DFT results

Q: What does HSE06 (partly with r²SCAN force constants) + T-matrix and Boltzmann transport give for iron incorporated on the tin sublattice (Fe_{Sn}) in tetragonal rutile stannic oxide (1 × 10^20 defects per cm^3, each with charge -1 and 5 unpaired electrons, no scattering by free carriers, mean over crystal directions) (remark: the same calculation in r2SCAN missed its lab check on dopants that give free carriers; the defect's scattering is probably a little low; leaves out scattering by the defect's spin or reorientation)?
A: The phonon thermal conductivity at 300 K with mean free paths limited to 20 nm by boundary scattering is 11.7 W m-1 K-1, the phonon thermal conductivity at 300 K with mean free paths limited to 100 nm by boundary scattering is 22.3 W m-1 K-1 and the phonon thermal conductivity at 300 K with mean free paths limited to 1000 nm by boundary scattering is 35.0 W m-1 K-1.

Task: estimate the r²SCAN + T-matrix and Boltzmann transport result for a tungsten interstitial defect (W_{i}) in zincblende boron phosphide (space group F-43m, cubic) (charge state 0, 1×10²⁰ defects per cm³) (remark: this method missed its lab check; rough, as a distortion around the defect is nearly unstable; its structure depends on the supercell's size).
Answer: κ_lat at 300 K with defect-induced IFC changes alone (defect mass set to zero) 88.4 W m-1 K-1

Task: estimate the PBEsol (partly with r²SCAN force constants) + T-matrix and Boltzmann transport result for a substitutional molybdenum atom (Mo_{C}) in cubic diamond (carbon) (defect charge +2, Mo in a relaxed off-site position, scattering by free carriers excluded, 1e20 defects per cm³) (remark: the same calculation in r2SCAN missed its lab check on dopants that give free carriers; from a small supercell, whose images affect the defect strongly).
Answer: phonon thermal conductivity at 300 K with mean free paths limited to 20 nm by boundary scattering 57.2 W m-1 K-1, phonon thermal conductivity at 300 K with mean free paths limited to 100 nm by boundary scattering 131 W m-1 K-1 and phonon thermal conductivity at 300 K with mean free paths limited to 1000 nm by boundary scattering 215 W m-1 K-1

Q: What does r²SCAN + T-matrix and Boltzmann transport give for lithium incorporated on the gallium sublattice (Li_{Ga}) in wurtzite gallium(III) nitride (space group P6_3mc, hexagonal) (zero charge, 2 unpaired e⁻, directional avg.) (remark: this method missed its lab check; leaves out scattering by the defect's spin or reorientation; the change in the bonds probably reaches beyond the atoms calculated; rough, as it's largely extrapolated to long waves; sensitive to a small gap between the defect's levels)?
A: The lattice part of the thermal conductivity at 300 K with 1 × 10²¹ defects per cm³ is 28.1 W m-1 K-1.

Task: estimate the PBEsol (partly with r²SCAN force constants) + T-matrix and Boltzmann transport result for Cr on C's site in 4H-SiC (space group P63mc) (4H polytype, quasi-cubic (k) C site, neutral, 2 unpaired electrons, Cr relaxed off the site, like an interstitial beside a vacancy, 1e20 defects/cm³, averaged over directions) (remark: the same calculation in r2SCAN missed its lab check; leaves out scattering by the defect's spin or reorientation; from a small supercell, whose images affect the defect strongly).
Answer: lattice thermal conductivity κ_L at 300 K in the mass-only approximation for defect scattering 241 W m-1 K-1 and κ_L (300 K, defect IFC perturbation only) 175 W m-1 K-1

Q: What does r²SCAN + T-matrix and Boltzmann transport give for chromium incorporated on the gallium sublattice (Cr_{Ga}) in cubic gallium(III) arsenide (charge state 0, 3 unpaired spins) (remark: this method missed its lab check; leaves out scattering by the defect's spin or reorientation; rough, as its electronic state depends on the k-points)?
A: The lattice thermal conductivity (LTC) with 1 × 10^17 defects/cm^3 at T = 300 K is 42.0 W m-1 K-1, the lattice component of the thermal conductivity at 300 K with 1 × 10¹⁸ defects per cm³ is 39.1 W m-1 K-1, the lattice thermal conductivity at 300 K for a defect concentration of 1 × 10¹⁹ cm⁻³ is 31.0 W m-1 K-1, the lattice thermal conductivity (LTC) with 1 × 10^20 defects/cm^3 at T = 300 K is 17.0 W m-1 K-1 and the lattice part of the thermal conductivity at 300 K with 1 × 10²¹ defects per cm³ is 5.42 W m-1 K-1.

Q: What does r²SCAN + T-matrix and Boltzmann transport give for Se on N's site in β-Si3N4 (space group P63/m) (2c (on the threefold axis) N site, charge -1, no free-carrier scattering, 1e20 defects/cm³, averaged over directions) (remark: this method missed its lab check on dopants that give free carriers; the defect's scattering is probably a little low; may not be converged in the phonon mesh; this method makes the pure crystal's conductivity far too high)?
A: The κ_L (300 K, defect IFC perturbation only) is 108 W m-1 K-1.

Q: What does r²SCAN + T-matrix and Boltzmann transport give for B on In's site in bixbyite In2O3 (space group Ia-3) (C2-symmetric In site, charge +2, B relaxed off the site, no free-carrier scattering) (remark: this method missed its lab check on dopants that give free carriers; the defect's scattering is probably a little low; rough, as it's largely extrapolated to long waves)?
A: The lattice part of the thermal conductivity at 300 K with 1 × 10²¹ defects per cm³ is 4.96 W m-1 K-1.

Q: What does HSE06 (partly with r²SCAN force constants) + T-matrix and Boltzmann transport give for Mn on Hf's site in monoclinic HfO2 (space group P21/c) (charge -2, 5 unpaired electrons, no free-carrier scattering, 1e20 defects/cm³, averaged over directions) (remark: the same calculation in r2SCAN missed its lab check on dopants that give free carriers; the defect's scattering is probably a little low; leaves out scattering by the defect's spin or reorientation; the host's anharmonic force constants fit less well than usual)?
A: The κ_L (300 K, defect IFC perturbation only) is 10.6 W m-1 K-1.

Q: What does HSE06 (partly with r²SCAN force constants) + T-matrix and Boltzmann transport give for a tungsten interstitial defect (W_{i}) in c-boron arsenide (charge state 0, 1×10²⁰ defects per cm³) (remark: the same calculation in r2SCAN missed its lab check; from a small supercell, whose images affect the defect strongly)?
A: The κ_lat at 300 K with defect-induced IFC changes alone (defect mass set to zero) is 93.9 W m-1 K-1.

Task: estimate the HSE06 (partly with r²SCAN force constants) + T-matrix and Boltzmann transport result for palladium incorporated on the aluminum sublattice (Pd_{Al}) in w-aluminum nitride (-3 charge state, excluding phonon scattering by free carriers, isotropic average) (remark: the same calculation in r2SCAN missed its lab check on dopants that give free carriers; the defect's scattering is probably a little low; from a small supercell, whose images affect the defect strongly; rough, as an atom is too loosely held to be harmonic).
Answer: lattice thermal conductivity (LTC) with 1 × 10^17 defects/cm^3 at T = 300 K 338 W m-1 K-1, lattice component of the thermal conductivity at 300 K with 1 × 10¹⁸ defects per cm³ 324 W m-1 K-1, lattice thermal conductivity at 300 K for a defect concentration of 1 × 10¹⁹ cm⁻³ 250 W m-1 K-1, lattice thermal conductivity (LTC) with 1 × 10^20 defects/cm^3 at T = 300 K 98.9 W m-1 K-1 and lattice part of the thermal conductivity at 300 K with 1 × 10²¹ defects per cm³ 23.3 W m-1 K-1

Task: estimate the r²SCAN + T-matrix and Boltzmann transport result for C on O's site in wurtzite ZnO (space group P63mc) (charge +4, C relaxed off the site, like an interstitial beside a vacancy, no free-carrier scattering, 1e20 defects/cm³, averaged over directions) (remark: this method missed its lab check on dopants that give free carriers; rough, as an atom is too loosely held to be harmonic).
Answer: lattice thermal conductivity κ_L at 300 K in the mass-only approximation for defect scattering 48.0 W m-1 K-1

Q: What does HSE06 (partly with r²SCAN force constants) + T-matrix and Boltzmann transport give for iron incorporated on the gallium sublattice (Fe_{Ga}) in ZnInGaO4 (indium gallium zinc oxide) (space group R3m, rhombohedral) (ordered supercell, q = 0, 5 unpaired spins, defect density 1e20 cm⁻³) (remark: the same calculation in r2SCAN missed its lab check; leaves out scattering by the defect's spin or reorientation; the real, disordered material conducts heat much less well)?
A: The phonon thermal conductivity parallel to the c-axis at T = 300 K is 17.7 W m-1 K-1.

Task: estimate the HSE06 (partly with r²SCAN force constants) + T-matrix and Boltzmann transport result for interstitial Si in alpha-Al2O3 (space group R-3c) (charge +2, no free-carrier scattering, 1e20 defects/cm³, averaged over directions) (remark: the same calculation in r2SCAN missed its lab check on dopants that give free carriers; the defect's scattering is probably a little low).
Answer: phonon thermal conductivity at 300 K with mean free paths limited to 20 nm by boundary scattering 9.13 W m-1 K-1, phonon thermal conductivity at 300 K with mean free paths limited to 100 nm by boundary scattering 13.6 W m-1 K-1 and phonon thermal conductivity at 300 K with mean free paths limited to 1000 nm by boundary scattering 19.8 W m-1 K-1

Q: What does r²SCAN + T-matrix and Boltzmann transport give for lanthanum incorporated on the gallium sublattice (La_{Ga}) in alpha-gallium(III) oxide (space group R-3c, rhombohedral) (charge q = 0, with off-site relaxation of La, avg. over directions) (remark: this method missed its lab check; the change in the bonds probably reaches beyond the atoms calculated)?
A: The lattice thermal conductivity (LTC) with 1 × 10^17 defects/cm^3 at T = 300 K is 16.3 W m-1 K-1, the lattice component of the thermal conductivity at 300 K with 1 × 10¹⁸ defects per cm³ is 16.3 W m-1 K-1, the lattice thermal conductivity at 300 K for a defect concentration of 1 × 10¹⁹ cm⁻³ is 15.9 W m-1 K-1, the lattice thermal conductivity (LTC) with 1 × 10^20 defects/cm^3 at T = 300 K is 13.4 W m-1 K-1 and the lattice part of the thermal conductivity at 300 K with 1 × 10²¹ defects per cm³ is 8.06 W m-1 K-1.

Task: estimate the HSE06 (partly with r²SCAN force constants) + T-matrix and Boltzmann transport result for gallium incorporated on the zinc sublattice (Ga_{Zn}) in cubic zinc telluride (defect charge +1, concentration 1e20 cm⁻³, carrier-phonon scattering not included) (remark: the same calculation in r2SCAN missed its lab check on dopants that give free carriers).
Answer: lattice thermal conductivity κ_L at 300 K in the mass-only approximation for defect scattering 17.9 W m-1 K-1